Simulation summary

r2SCAN meta-GGA run on Cr1 V5 in P-3m1 finished: bulk modulus = 116 GPa
r2SCAN meta-GGA run on yttrium(II) oxide in R-3m finished: bulk modulus = 113 GPa